First-principles data

| compound | symmetry | case | method | remark | me* [mₑ] | experiment |
|---|---|---|---|---|---|---|
| rock-salt MgO | - | - | r2SCAN meta-GGA | - | 0.35 | - |
| Sc3Y2AlN6 | P3m1 | - | DFT (PBE) | - | 0.88 | - |
| Hf2InLiO6 | Pmm2, no. 25 | - | DFT (PBE) | - | 0.55 | - |
| Li2InBiS4 | C2/m | - | DFT (PBEsol) | - | 0.71 | - |
| SnGeSi14 | P-42m, no. 111 | - | DFT (PBE) | - | 0.27 | - |
| YSc3InN5 | Cm | +1.2% uniaxial strain along [010] | DFT-LDA | - | 0.39 | - |
| Pb3TiZr2O9 | Cmmm | - | DFT-LDA | - | 0.37 | - |
| LuCsC2O6 | C2/c, no. 15 | +2% [100] uniaxial strain | DFT (PBE) | - | 1.01 | - |
| Ti3SrBa2O9 | P-3m1, no. 164 | - | vdW-DF-C09 | - | 0.55 | - |
| AlScN2 | R3m, no. 160 | biaxially strained by -0.75% in the (10-10) plane | DFT (PBEsol) | doubtful | 1.62 | - |
| SrBPF10 | P-62m | - | DFT (PBE) | - | 0.71 | - |
| Mg2Zn3O5 | Imm2 | +1% biaxial strain in the (001) plane, other dimensions held | DFT (PBEsol) | - | 0.23 | - |
| TiSnSr2O6 | Pmm2, no. 25 | - | LAK | doubtful | 1.17 | - |
| SrLi2GeS4 | I-42m, no. 121 | biaxially strained by -1.6% in the (001) plane | GLLB-SC | - | 0.45 | - |
| Mo4SSe7 | Cm | - | PBE+D3(BJ) | doubtful | 0.53 | - |
| ZnAu2SiS4 | I-42m, no. 121 | - | r2SCAN meta-GGA | - | 0.15 | - |
| Bi2Sb2Se3STe2 | Cm, no. 8 | - | DFT-LDA | - | 0.13 | - |
| AlGa2BN4 | Cm, no. 8 | at 3 GPa | r2SCAN meta-GGA | - | 0.29 | - |
| LiK3Ge4 | Pnma, no. 62 | - | PBE+D3(BJ) | - | 0.39 | - |
| Sn2CaPbO6 | P4/mmm, no. 123 | - | r2SCAN+rVV10 | - | 0.28 | - |
| B3N2P | P-6m2, no. 187 | - | r2SCAN+rVV10 | doubtful: the gap is so narrow that the bands may be inverted | 0.11 | - |
| TiPbO4 | Cmmm, no. 65 | biaxially strained by +1.2% in the (001) plane | DFT-LDA | - | 0.28 | - |
| cubic perovskite SnPbO3 | Pm-3m, no. 221 | - | SCAN | - | 0.27 | - |
| Rb2SBr3I3 | R3m, no. 160 | +4.5% shear, axes [0001] and [1-100] | GLLB-SC | doubtful | 0.29 | - |
| raspite (WPbO4) | - | -0.5% [100] uniaxial strain | DFT (PBE) | doubtful | 1.60 | - |
| zinc-blende InP | - | - | DFT-LDA | doubtful: the gap is so narrow that the bands may be inverted | 0.02 | electron mass 0.0795 m_e |
| SnAl2BaO6 | R32, no. 155 | - | DFT (PBEsol) | - | 0.19 | - |
| cubic perovskite HfCaO3 | - | - | DFT (PBE) | - | 0.52 | - |
| K2AgTaS4 | Fddd | - | r2SCAN+rVV10 | doubtful | 1.53 | - |
| MnO | R-3m, no. 166 | - | r2SCAN meta-GGA | - | 0.34 | - |
| Cs2SnI6 | Fm-3m | - | revPBE | - | 0.47 | - |
| YScAlN3 | Imm2 | - | DFT (PBEsol) | doubtful | 0.28 | - |